First-principles data

With r2SCAN, we obtain for NiRh2Cu5 [No. 47] a D_calc of 9.997 g/cm3, a ⟨dNN⟩ of 2.560 Å, an a of 2.577 Å, a lattice parameter b of 5.183 Å, a lattice parameter c of 7.240 Å and a mean distance d_avg of the 12 nearest atoms from the Rh site of 2.576 Å. With LDA, we obtain for MnGaAl [No. 131] a near-Fermi-level density of states (DOS, window half-width ≈ 0.2 eV) of 0.584 states/eV per atom, a spin polarisation near the Fermi level of 3.00 % and a largest on-site spin moment of 1.367 μ_B. Calculations on C4H8CuN2O4 [No. 14] (at 4 GPa) with MN15 yield a magnetization M of 0.1 μB per atom. Calculations on Rh2CoAs [I4/mmm] with HSE06 (remark: without LO-TO splitting) yield a highest phonon wavenumber at q = 0 (without LO–TO splitting) of 254 cm^-1. Calculations on diniobium nitride (Nb2N) [No. 136] with MVS yield a near-Fermi-level density of states (DOS, window half-width ≈ 0.2 eV) of 0.714 states/eV per atom. Calculations on vacancy-ordered double perovskite cesium tellurium chloride with HSE06 yield a theoretical direct band gap of 3.705 eV, a shear modulus (VRH average) of 4.79 GPa, a Young's modulus (Voigt–Reuss–Hill average) of 12.14 GPa, a C11 of 14.05 GPa, a C12 of 5.94 GPa and a C44 of 5.36 GPa. With PBEsol, we obtain for MoRuAl [No. 187] a frequency of the lowest Γ-point optical mode (negative values denote imaginary frequencies) of -88.88 cm^-1. Calculations on C8H12S4 [No. 2] with rVV10 yield a mean atomic volume of 11 Å^3/atom. With r2SCAN, we obtain for MnAu5 [No. 59] (-1.2% equibiaxial strain in (100)) a near-Fermi-level density of states (DOS, window half-width ≈ 0.4 eV) of 0.306 states/eV per atom, a spin polarisation near the Fermi level of -24.32 % and a largest on-site spin moment of 4.239 μ_B. Calculations on Pd10InHgSe2 [I4/mmm] (-2% biaxial strain in the (001) plane) with PBEsol yield a mean atomic volume of 16 Å^3/atom. With SevenNet-0 (machine-learned potential), we obtain for LaPtPb2 [No. 129] (remark: doubtful: it relaxed to a cell whose proportions differ from the given one's by over 8%) a ΔHf of -0.6 eV/atom. Calculations on Hf2Sn3Te10 [No. 164] (-1% equibiaxial strain in (0001)) with rev-vdW-DF2 yield a mean atomic volume of 31 Å^3/atom.